With PBE+D3(BJ), we obtain for GaNbSe4 in P2/m a density of 5.989 g/cm³, a mean distance to the nearest neighbour of 2.558 Å, a lattice constant a of 5.814 Å, a lattice constant b of 3.501 Å, a lattice constant c of 6.520 Å and a β of the conventional cell of 91.17 °.

Calculations on ReMoS₂Se₂ in P6̄m2 with PBE+D3(BJ) yield a density of 7.481 g/cm³, a mean distance to the nearest neighbour of 2.458 Å, a lattice constant a of 3.260 Å, a lattice constant c of 12.16 Å and a mean distance from the Re site to its 6 nearest neighbours of 2.392 Å.

Calculations on BeSe in P42/mnm with PBE yield a density of 4.016 g/cm³, a mean distance to the nearest neighbour of 2.222 Å, a lattice constant a of 6.293 Å, a lattice constant c of 3.675 Å and a shortest distance from Be to another atom of 2.222 Å. Experimentally, BeSe (sphalerite, F-43m) has a density of 4.315 g/cm³.

With PBE, we obtain for HfNbO4 in P-4m2 a density of 8.451 g/cm³, a mean distance to the nearest neighbour of 2.051 Å, a lattice constant a of 3.578 Å, a lattice constant c of 5.147 Å and a mean distance from the Nb site to its 4 nearest neighbours of 2.042 Å.

With PBEsol, we obtain for spinel Al₂CdSe₄ a density of 5.055 g/cm³, a mean distance to the nearest neighbour of 2.572 Å, a lattice constant a of 10.82 Å and a mean distance from the Al site to its 6 nearest neighbours of 2.568 Å. Experimentally, it has a density of 5.13 g/cm³ (spinel, high-pressure phase, made at 4.5 GPa and 400 C, X-ray density) and a = 10.77 Å (spinel, high-pressure phase, made at 4.5 GPa and 400 C).

With PBEsol, we obtain for Ga3SbN4 in P-43m a density of 6.159 g/cm³, a mean distance to the nearest neighbour of 2.016 Å, a lattice constant a of 4.708 Å and a mean distance from the Sb site to its 4 nearest neighbours of 2.206 Å.

With PBEsol, we obtain for MgTiO₃ in P4mm a density of 3.264 g/cm³, a mean distance to the nearest neighbour of 1.877 Å, a lattice constant a of 3.687 Å, a lattice constant c of 4.496 Å and a mean distance from the Mg site to its 12 nearest neighbours of 2.653 Å. As measured, MgTiO3 (hexagonal, R-3) has a density of 4 g/cm³ (approximate).

Calculations on AuBiS₂ in P3m1 with PBEsol yield a density of 7.496 g/cm³, a mean distance to the nearest neighbour of 2.575 Å, a lattice constant c of 6.917 Å and a mean distance from the S site to its first shell of neighbours of 2.614 Å.

With PBE, we obtain for Cs₂AgLaCl₆ in Fm3̄m a density of 3.533 g/cm³, a mean distance to the nearest neighbour of 3.000 Å, a lattice constant a of 11.09 Å and a mean distance from the Ag site to its 6 nearest neighbours of 2.769 Å.

Calculations on Na2Ba3Sr3 in R3m with PBE yield a density of 2.691 g/cm³, a mean distance to the nearest neighbour of 4.132 Å, a lattice constant a of 6.799 Å, a lattice constant c of 33.33 Å and a mean distance from the Na site to its 8 nearest neighbours of 4.164 Å.

With PBE, we obtain for Ag₂CuIn in Pmm2 a density of 9.324 g/cm³, a mean distance to the nearest neighbour of 2.866 Å, a lattice constant a of 4.675 Å, a lattice constant b of 5.944 Å, a lattice constant c of 5.052 Å and a mean distance from the In site to its 12 nearest neighbours of 2.924 Å.

With PBEsol, we obtain for CuCl in Fm3̄m a density of 5.246 g/cm³, a mean distance to the nearest neighbour of 2.502 Å, a lattice constant a of 5.005 Å and a shortest distance from Cu to another atom of 2.502 Å. In experiments on CuCl (cubic, F-43m), the density is 4.14 g/cm³ (298 K).